- LaPdAl11 [C2/m], Cu substituting for Pd, 1 in 4: DFT (r2SCAN) cell parameter a 5.234 Å, unit-cell edge length b 12.78 Å, lattice constant c 7.165 Å, mean dopant–neighbour distance over the 10 closest atoms 2.681 Å, relative change in volume per atom -0.212 %
- SnGa₄S₇ [Pc]: DFT (r2SCAN) E_form -0.78 eV per atom
- HgZn3S3Te [P3m1], (11-20) surface, 8.0 Å film: DFT (r2SCAN) ionization potential (IP) 5.69 eV
- V₁₁Ru [Immm], (001) facet, d_slab = 18.7 Å: r2SCAN+SOC DOS within ~0.2 eV of EF 1.248 states/eV per atom
- Ag4Al3 [R3], neutral H interstitial, 28-atom cell: DFT (r2SCAN) maximum atomic displacement in the host lattice 0.255 Å
- γ′-trinickel aluminide, Pb_Ni center, 1-in-24 replacement: BEEF-vdW DOS within ~0.4 eV of EF 0.946 states/eV per atom, spin polarization P close to the Fermi level -13.91 %, M_tot per cell 2.298 μB, largest atomic spin magnetic moment 0.209 μB
- HfRu2FeC [P4/mmm]: rSCAN (remark: doubtful: a missing or small moment may come from starting with too little spin, or none) DOS within ~0.4 eV of EF 0.436 states/eV per atom
- Ag₃SnSe₃ [R3̄], Ag_Sn× center, simulation box of 28 atoms: vdW-DF DOS within ~0.4 eV of EF 0.256 states/eV per atom
- YOs2Si2 [I4/mmm], (100) surface, 6.2 Å film: DFT-LDA work function Φ 4.68 eV
- GaTeSiAs [P3m1], sheet, 3 layers: GAM (remark: doubtful) ionization potential (IP) 5.18 eV
- Sc₁₂Al₄PO₂₃ [P1]: r2SCAN+rVV10 computed widest band gap in the vicinity of the Fermi level 1.973 eV, computed E_LUMO − E_HOMO 0.939 eV
- NbIr [Pmma], (001) facet, d_slab = 4.8 Å: DFT (PBEsol) DOS within ~0.4 eV of EF 0.820 states/eV per atom
- ZnGa₂Se₃Te [C2]: SCAN average electron effective mass 0.17 m0
- tantalum disulfide [R3̄m], Sc_Ta center, 1-in-8 replacement: r2SCAN+D3(BJ) DOS within ~0.4 eV of EF 0.397 states/eV per atom
- K₃AuSn₄ [Pmmn], Bi_Sn center (site 2 of 2), 1-in-16 replacement: hybrid DFT (HSE06) substitutional energy 0.19 eV
- Sr₂AgCu₃P₄ [P4̄m2], Agᵢ× center, simulation box of 30 atoms: hybrid DFT (HSE06) DOS within ~0.4 eV of EF 0.254 states/eV per atom
- LaFeF₆ [Fm3̄m], (001) facet, d_slab = 12.8 Å: DFT (r2SCAN) specific surface energy 0.52 J/m2
- LiC₂HO₂ [P1̄], S_O center (site 2 of 2), 1-in-16 replacement: hybrid DFT (HSE06) (remark: doubtful: the cell isn't fully relaxed) substitutional energy 3.03 eV
- ZnMoO4 [C2/c]: DFT (PBEsol) computed band-gap energy 2.48 eV; vs expt.: ZnMoO4 (wolframite, P2/c): band gap = 3.22 eV
- KH₂N [P2₁2₁2]: hybrid DFT (HSE06) cell parameter a 4.614 Å, unit-cell edge length b 5.480 Å, lattice constant c 4.309 Å
- BeCu2Br4 [I-42m], (100) surface, 8.4 Å film: sX-LDA ionization potential (IP) 7.68 eV
- Zr₂CoSi₂ [C2/m], (001) facet, d_slab = 8.2 Å: DFT (r2SCAN) computed band-gap energy 0.00 eV
- Ni6AuIn3Sn2 [Pmm2], Si substituting for Sn (site 1 of 2), 1 in 4: r2SCAN+SOC DOS within ~0.4 eV of EF 0.597 states/eV per atom
- fluorite-type cobalt disilicide [Fm3̄m], Pd_Si center, 1-in-32 replacement: vdW-DF3-opt1 DOS within ~0.4 eV of EF 0.404 states/eV per atom